DFT results

According to r2SCAN+rVV10, the band of the symmetric C-H stretch of CH2 bonded to two C (mixed with the symmetric C-H stretch of CH3 bonded to O; one mode per cell) at the reacting site after the step O-H* + Si(nPr)(OMe)3 → O-Si(nPr)(OMe)2* + MeOH on amorphous SiO2 with 4.1 OH per nm² (1.5 nm² cell) (remark: one small patch, and a learned potential made the glass; the product may have lower forms) has an average length of the bonds undergoing the stretching vibration of 1.096 angstrom, a bond-parallel Cartesian force constant k_∥ between the two bonded atoms of 28.8 eV/Å² and a share of the assigned vibration in the band of 61 %. At the r2SCAN+rVV10 level, the band of the antisymmetric C-H stretch of CH2 bonded to C and Si (mixed with the antisymmetric C-H stretch of CH2 bonded to two C; one mode per cell) at the reacting site after the step Si-H* + Si(nPr)(OMe)3 → Si-Si(nPr)(OMe)2* + MeOH on H-terminated Si(100)-(2×1) (one H per dimer atom) (1.2 nm² cell) (remark: the product may have lower forms) shows an average length of the bonds undergoing the stretching vibration of 1.099 angstrom, a bond-parallel Cartesian force constant k_∥ between the two bonded atoms of 28.7 eV/Å² and a share of the assigned vibration in the band of 55 %.